Calculated properties

Within DFT (PBE), trigonal Ba$_2$O$_9$SrTi$_3$ (P-3m1) (remark: doubtful: the cell and its end members may not have kept one structure) is found to have a mixing enthalpy with respect to Pm-3m BaTiO$_3$ and Pm-3m SrTiO$_3$ of 3.787 meV per atom.